Crystal & Space group & Case & Theory & Remark & Result & measured \\
\hline
Na3Sr2CaSb2Bi & Amm2 & (010) surface, 20.9 Å film & PBEsol & - & surface energy γ 0.65 J m⁻² & - \\
Ta3MoSi2 & Fmm2 & - & HSE06 & - & N(E) within ~0.2 eV of EF 0.567 states/eV per atom & - \\
orthorhombic SiO2 & #19 & - & HSE06 & - & computed maximum bandgap in the neighbourhood of the Fermi energy 7.401 eV; computed highest occupied to lowest unoccupied eigenvalue gap 7.401 eV & SiO2 (phase not stated): band gap = 9.0 eV (indirect) \\
(11-20)-oriented rhombohedral CdGaSbSe surface & #160 & slab thickness = 10.8 Å & r2SCAN & - & electron affinity (EA) 3.85 eV & - \\
(010)-oriented orthorhombic Mn2ZrWO8 surface & #65 & slab thickness = 10.5 Å & r2SCAN & not the ground state & computed band gap 0.56 eV & - \\
hexagonal TiS & #194 & tin-on-titanium substitution, 1 in every 18 substituted & LDA & - & N(E) within ~0.4 eV of EF 0.694 states/eV per atom & - \\
(11-20)-oriented rhombohedral Cr2ZnC surface & #166 & slab thickness = 8.4 Å & LDA & - & work function Φ 3.92 eV & - \\
MgY2N & P63/mmc & Ni substituting for Mg, 1 in 8 & r2SCAN & - & lattice constant a 3.492 Å; c-axis lattice parameter 16.41 Å; per-atom volume change ΔV/V0 -2.349 % & - \\
(010)-oriented orthorhombic Cs2PdS2 surface & #71 & slab thickness = 14.7 Å & SevenNet-0 (machine-learned potential) & - & surface energy γ 0.30 J m⁻² & - \\
hexagonal YRh2Sn & #194 & neutral yttrium-site vacancy, cell size N_atoms = 32 & HISS & - & N(E) within ~0.4 eV of EF 0.463 states/eV per atom & - \\
orthorhombic Hf3ZnO & #63 & - & MACE-MPA-0 (machine-learned potential) & - & bulk elastic modulus 163 GPa & - \\
cubic Si & #206 & chromium at a substitutional site, 1 in every 64 substituted & r2SCAN & - & substitution energy E_sub 1.47 eV & - \\